DFT-r2SCAN predicts that Ca1 Cs4 F5 (I4/m) has an a-axis length of 11.34 Å and a c-axis length of 4.501 Å.